Calculated properties

r2SCAN+rVV10 with independent particles and HSE06's gap predicts that Ag3I5 (C2) has an electronic contribution to the relative permittivity at the independent-particle level of 6.25, a polarization anisotropy of the absorption onset of 0.37 eV and a theoretical maximum solar cell efficiency for a film 500 nm thick of 22.5 %.